Computed values

Q: What does r2SCAN on r2SCAN+rVV10 geometries give for a Cl atom (bonded to Nb; Cl-Nb 2.31 Å) of intact adsorbed NbCl5 on amorphous HfO2 bearing 6.7 OH groups per square nanometer (coverage 0.84 × 10¹⁴ cm⁻²) (remark: one small patch, and a learned potential made the glass; a bond of the surface opens)?
A: The Q_Bader of Cl (ground state) is -0.52 e, the final-state partial charge on Cl from Bader analysis, including the charge of the core hole is 0.09 e and the ΔN_Bader of the adsorbate (core-hole state minus ground state, overestimates charge transfer) is 0.15.